## single He atom inserted into amorphous WSi2, average over simulation cells
r²SCAN on a learned potential's geometries results
remark: a learned potential made the glass; too high, as those sites weren't relaxed in DFT
median ΔE_site of the other sites above the global-minimum site: 2.48 eV